According to rev-vdW-DF2, atomic F coadsorbed with 9.9 preadsorbed AlF per nm² on Rh(111) (periodic surface cell of 1.01 square nanometres) (remark: the layer rearranges into a higher form than its reference, and a lower one may exist) has a shortest adsorbate-to-substrate F–Rh bond distance of 2.01 Å.
According to transition-state theory on optB88-vdW//r2SCAN+rVV10, the reaction RuCpEt(CO)2 → Ru(C5H5)(CO)2* + Et* (RuCpEt(CO)2 = dicarbonyl(cyclopentadienyl)(ethyl)ruthenium) on bare Mo(110) (1.12 nm² cell, gas at 10 Pa) (remark: r2SCAN+rVV10 missed its lab check on sticking probabilities; with estimated vibrations) has a log10 of the net rate per site in s⁻¹ at 150 °C, ignoring competing reactions of 4.2, a log10 of the net rate per site in s⁻¹ at 250 °C, ignoring competing reactions of 4.2, a log10 of the net rate per site in s⁻¹ at 350 °C, ignoring competing reactions of 4.1 and a log10 of the net rate per site in s⁻¹ at 450 °C, ignoring competing reactions of 4.1.
According to DFT (PBEsol), H on P's site in zinc-blende GaP (F-43m) (neutral, H relaxed off the site, like an interstitial beside a vacancy) has an on-site force constant of H along the softest direction of 1.5 eV/Å², a H self-force constant in the principal direction of intermediate stiffness of 1.9 eV/Å² and a largest eigenvalue of the on-site force-constant matrix of H of 3.2 eV/Å².
According to r2SCAN meta-GGA, a Zn atom (bonded to 4 O; 3.77 Å from the defect) at interstitial H (charge -1; as H on metal; nearest metals Zn at 1.8 Å, In at 1.9 Å, Zn at 2.8 Å, Ga at 3.0 Å and Zn at 3.2 Å) in amorphous In-Ga-Zn-O (In:Ga:Zn = 1:2:1) (remark: not checked against measurements; a learned potential made the glass; usually not the lowest form at this charge; includes a lasting rearrangement of the glass; without the cell's charged background, about 0.2 eV higher per unit of positive charge; with the core hole its sign may differ) has an initial-state ΔBE(Zn 1s) vs. the Zn mean in the defect-free film of -0.18 eV and an initial-state ΔBE(Zn 1s) vs. the same atom without the defect of -0.19 eV.
According to rev-vdW-DF2, an extra Mo atom on the S side of free-standing Janus monolayer MoSSe in the 2H phase (remark: the same atoms are lower as another defect; not checked against measurements) has a defect formation energy in the neutral charge state, with the Mo chemical potential set by bcc Mo of 4.86 eV.
According to optB88-vdW//rev-vdW-DF2, Al(CH$_3$)F(a) → Al(CH$_3$)(a) + F(a) on the Al-terminated (110) face of Al$_3$Ta (remark: this method puts whole depositions too far uphill) has a reaction energy with each species adsorbed separately of 0.69 eV.
According to rev-vdW-DF2, Ir(C$_2$H$_5$)Cl$_2$/Ir(111) (remark: some starts fell apart, so it may be short-lived) has a shortest Ir_ads–Ir_surf distance of 2.55 Å, a shortest adsorbate-to-substrate Cl–Ir bond distance of 2.37 Å, an Ir–C bond length in the adsorbate of 2.09 Å, a C-C bond length of the adsorbed species of 1.52 Å and a r$_{max}$(Ir–Cl), adsorbate-internal bonds of 2.35 Å.
According to r2SCAN+rVV10, hexagonal AlN (layered, basal planes fixed flat) with site occupancies of 8.33% Mg (cation) and 8.33% O (anion) (fully relaxed, single Al$_{44}$Mg$_4$N$_{44}$O$_4$ SQS) has a mean atomic charge of Al from Bader analysis of 2.53 e, a mean atomic charge of Mg from Bader analysis of 1.72 e, a mean atomic charge of N from Bader analysis of -2.52 e and a mean atomic charge of O from Bader analysis of -1.79 e.
At the PBE0-D3(BJ)//ωB97X-D3(BJ) level, gaseous SnMe3(NHtBu) (name: (tert-butylamido)trimethyltin) (remark: not checked against measurements; the ion is at best metastable) shows an adiabatic electron affinity (AEA) of -0.50 eV and an anion vertical detachment energy of 0.89 eV.
According to transition-state theory on HSE06-D3(BJ)//r2SCAN+rVV10, RuO4 adsorbed on a full inhibitor layer of octylphosphonic acid (bound by OctPO3H2 + NH2* → PC8H18O3* + NH3; 4.3 per nm²) on a-Si$_3$N$_4$ surface bearing 4.3 NH$_2$ groups and 4.3 NH groups per nm² (1.16 nm² supercell, gas pressure 10 Pa) (remark: not checked against measurements; one patch of a glass that a learned potential made; the slab has a lower form; with estimated vibrations) has a common logarithm of the fraction of sites occupied by the intact molecule at equilibrium at 250 °C, disregarding reactions of -8.5.
According to B3LYP-D4/C-PCM with 12 explicit outer waters, aqueous [Rh(OH)2(H2O)4]⁺ (octahedral, singlet) has a Rh–O(H) bond length (avg.) of 2.011 Å, a mean bond length ⟨Rh–O$_w$⟩ of 2.087 Å, an average number of hydrogen bonds donated to outer-sphere water molecules of 9.7 and an avg. no. of H-bonds accepted from outer H₂O of 5.7.
At the ωB97X-D3(BJ) level, gaseous MoCl2(OH) (name: dichloro(hydroxo)molybdenum) shows an E$_{ZPE}$ of 0.429 eV, a lowest harmonic vibrational frequency of 94 cm^-1 and a maximum harmonic vibrational wavenumber of 3833 cm^-1.
At the LAK + Landauer transport level, the asymmetric 52.2° grain boundary (3 -4 0)/(2 -11 10) (Σ75) in fcc Au (remark: the same calculation in r2SCAN missed its lab check; may depend on the cell's size; may not be converged) shows a resistance-area product of 0.223 fΩ m², an average probability of electron reflection of 16.7 % and an area-normalised Landauer conductance, G/A of 0.7498 ×10¹⁵ S/m².
According to rev-vdW-DF2//r2SCAN+rVV10, SiH3(NEt2) adsorbed on a free monolayer of MoS2 (adsorbed as the whole molecule, 0.72 per square nanometre) (remark: not checked against measurements) has a binding energy to the surface (negative if bound) of -0.50 eV.
According to r2SCAN meta-GGA, a peroxide defect formed by hole self-trapping (charge state +2) in amorphous In-Ga-Zn-O (In:Ga:Zn = 1:1:2) (on atoms within a few Å of an O site at the top of the valence band, originally bonded to Zn at 1.93 Å, Zn at 1.97 Å, Zn at 1.98 Å, Zn at 2.04 Å, Fermi level at the conduction band minimum, against the perfect film) (remark: a learned potential made the glass; not checked against measurements, and a related check on crystals missed; one site in one model; the holes would rather be in the valence band) has an E^f (q = +2) of 3.05 eV.
According to DFT-LDA, Al-doped monoclinic HfO$_2$ (P21/c) with Al on 6.25% of cation sites and charge-compensating vacancies on 1.56% of O sites (lattice-matched to the polar phase's (111) plane under -2% biaxial strain, own minimum-energy orientation, cation disorder from a single Hf$_{30}$Al$_2$O$_{63}$ SQS) (remark: not checked against measurements; the monoclinic phase is strongly distorted) has a theoretical E$_{gap}$ (counting any defect levels) of 3.95 eV.
According to r2SCAN-D4//ωB97X-D3(BJ), the gas-phase dissociation GePhCl3 → GePhCl2 + Cl (remark: not checked against measurements) has a D_0 of 3.88 eV.
According to RPBE//r2SCAN+rVV10, the reaction AlCl3* + NH3(g) → AlCl3(NH3)* at a top Al atom (originally bonded to 3 O) on amorphous Al$_2$O$_3$ with an unpassivated surface (in-plane supercell area: 1.11 nm2) (remark: not checked against measurements; a state may be metastable; one patch of a glass that a learned potential made) has a ΔE of ligand uptake of -0.89 eV.
According to r2SCAN + T-matrix and Boltzmann transport, an antimony dopant on a phosphorus site in ZB InP (neutral, defect concentration 1 × 10²⁰ cm⁻³) (remark: this method missed its lab check) has an average phonon-defect scattering rate at 0.5 THz due to force-constant changes only of 0.0055 ns⁻¹, an average phonon-defect scattering rate at 1 THz due to force-constant changes only of 0.18 ns⁻¹, an average phonon-defect scattering rate at 1.5 THz due to force-constant changes only of 4.3 ns⁻¹, an average phonon-defect scattering rate at 2 THz due to force-constant changes only of 30 ns⁻¹ and an average phonon-defect scattering rate at 3 THz due to force-constant changes only of 16 ns⁻¹.
According to r2SCAN on HSE06 geometries, the complex formed by a substitutional germanium impurity and nitrogen in an interstitial position in diamond cubic Si (Fd-3m) (charge 0, spin 1/2, about Cs symmetry, nucleus: Si with 1 N at 1.77 Å and 4 Si at 2.33 to 2.66 Å, 2.66 Å from the atom with the most spin) (remark: rough, as it's sensitive to the k-mesh; the isotropic part lacks core polarization) has an isotropic ²⁹Si hyperfine parameter A$_{iso}$ of -16.8 MHz and an axial spin-dipolar term b of the ²⁹Si A-tensor (A∥ = a$_{iso}$ + 2b) of -2.20 MHz.
According to r2SCAN on rescaled PBEsol geometries, cleavage through a sheet of Si on Co sites in the (0001) plane of Co (P6$_3$/mmc) (4.78 Si atoms/nm² (1 per 4 primitive surface cells), charge-neutral supercell, cleaved between atomic layers 1.98 Å apart) (remark: not checked against measurements) has a change in work of separation per Si solute atom vs. the undoped crystal, without surface relaxation of -0.72 eV, a σ$_{max}$ of the rigid traction–separation curve (estimated at the PBEsol peak position) of 31.3 GPa and a relative change in cohesive strength vs. the pure crystal (estimated at the separation where the PBEsol traction peaks) of -9.9 %.
At the HSE06 on r2SCAN geometries level, an O atom (bonded to 1 In, 1 Ga and 2 Zn; 3.25 Å from the defect) at interstitial H (charge +1; as a hydroxyl; nearest metals In at 2.6 Å, Zn at 2.7 Å, In at 2.7 Å, Ga at 2.7 Å and In at 2.8 Å) in amorphous In-Ga-Zn-O (In:Ga:Zn = 3:1:1) (remark: such values missed their lab check; a learned potential made the glass) shows a ¹⁷O quadrupolar coupling constant C_Q of -3.66 MHz.
At the HSE06 ΔSCF level, a Si atom (bonded to 2 O at 1.62 to 1.65 Å, 1 Si at 2.37 Å and 1 Ge at 2.46 Å; 1.0 Å into the Si0.25Ge0.75 from the interface) in a stack of SiO$_2$ on the (001) surface of relaxed Si$_{0.25}$Ge$_{0.75}$ (remark: atoms' shifts narrowly missed their lab check; one small model of the interface; the alloy is an ordered stand-in; the frozen core made Si's shifts 12% too large in test molecules) shows a Si 2p binding energy shift relative to the average inside the Si$_{0.25}$Ge$_{0.75}$ layer of 1.90 eV.
At the r2SCAN-D4/SMD//B3LYP-D4 level, Si–O bond cleavage in SiF$_3$-OSiH$_3$ (SiO$_2$ cluster model) by two HF molecules in aqueous solution (3 additional explicit water molecules, 1 M preassociated etchant, associative pathway) (remark: this method missed its lab check; the change with temperature is unreliable) shows a log10(k$_{Eyring}$/s⁻¹) per bond at 80 °C with 1 mol/L pre-associated etchant of 8.1.
At the r2SCAN+rVV10 level, adsorption of MoO$_2$Cl$_2$ on Ta-terminated θ-TaN(0001) (bare) (adsorbed as the whole molecule, 1.12 per square nanometre) (remark: partly dissociated, with a bond stretched by over 18%; the surface is metastable, as it has a lower form; at best metastable, as a reacted form is lower in r2SCAN+rVV10) shows a shortest Cl(adsorbate)-Ta(surface) bond length of 2.52 Å, a shortest Mo(adsorbate)-Ta(surface) bond length of 2.57 Å, a shortest O(adsorbate)-Ta(surface) bond length of 2.02 Å, a largest change in Mo-Cl bond length on adsorption of 0.588 Å and a largest change in Mo-O bond length on adsorption of 0.153 Å.
According to RPBE on r2SCAN geometries, a ruthenium dopant on a carbon site in AlTa$_2$C (P6$_3$/mmc) (remark: not checked against measurements) has an E$_{sol}$(Ru), μ_Ru = E$_{bulk}$(Ru), μ$_C$ = E(diamond) of 6.83 eV.
At the HSE06 hybrid DFT level, an O vacancy (charge +1; the missing O was bonded to 3 Ga; nearest metals Ga at 1.6 Å, Ga at 1.9 Å, Ga at 2.7 Å, Zn at 3.2 Å and Zn at 3.2 Å) in a-Ga-Zn-O (cation ratio Ga:Zn = 1:1) (remark: not checked against measurements; a learned potential made the glass) shows an energy with respect to the mean of the two adjacent charge states (positive means this state is never stable) of 1.40 eV.
According to a mean-field microkinetic model on r2SCAN+rVV10//rev-vdW-DF2 (worse than guessing on published processes), thermal ALD of IrSi on Si-terminated IrSi(011) (axes b < a < c) from IrCl3, then Si3H8 (doses: 10 Pa for 2 s then 100 Pa for 10 s, with 5 s purges) (remark: this model missed its lab check; growth from the precursor alone may be false; some by-products' volatility is assumed; saturation is unsure, as dense layers rebuild the surface; self-limited growth, off the film's composition) has a net growth per cycle (GPC) of Ir at 100 °C of 0.92 atoms/nm², a net growth per cycle (GPC) of Si at 100 °C of 0.00 atoms/nm², a net growth per cycle (GPC) of Ir at 200 °C of 5.7 atoms/nm² and a net growth per cycle (GPC) of Si at 200 °C of 3.2 atoms/nm².
At the RPBE//rev-vdW-DF2 level, the bond scission of adsorbed CHCC that gives CH* and C2* on the Si-terminated (111) surface of CoSi$_2$ (remark: not checked against measurements) shows a reaction energy with each species adsorbed separately of 0.93 eV.
According to DD-PBE0 on HSE06 geometries, the complex formed by hydrogen in an interstitial position and the oxygen self-interstitial in HfO$_2$ (Pca2$_1$) (charge 0, spin 1/2, about C1 symmetry, nucleus: H with 1 O at 0.99 Å and 1 Hf at 2.26 Å, part of the defect, 3.2 Å from the atom with the most spin) (remark: this charge is never the stable one; the electron may be partly the host's own) has an isotropic ¹H HFCC a$_{iso}$ of 4.23 MHz, a ¹H anisotropic hyperfine constant b (A∥ = a + 2b) of 2.23 MHz and a local spin population from Voronoi analysis of 0.003 electrons.
At the LAK on r2SCAN geometries level, an In atom (bonded to 6 O at 2.07 to 2.34 Å) in a-In-Zn-O (cation ratio In:Zn = 5:1) (defect-free, melt-quenched sample 2) (remark: such values missed their lab check, which had only other elements; a learned potential made the glass) shows a C_Q (e²qQ/h) of ¹¹⁵In of 243 MHz.
According to r2SCAN + T-matrix and Boltzmann transport, hydrogen in an interstitial position in monoclinic ZrO$_2$ (defect charge +1, excluding free-carrier scattering, n$_{def}$ = 1×10²⁰ cm⁻³, cell with a < b < c) (remark: this method missed its lab check on dopants that give free carriers; the defect's scattering is probably a little low; the host's anharmonic force constants fit less well than usual) has an a-axis phonon thermal conductivity at room temperature of 10.2 W/mK, a κ$_{ph}$ (∥ b, T = 300 K) of 11.9 W/mK and a lattice thermal conductivity κ$_L$ along c* at room temperature of 9.03 W/mK.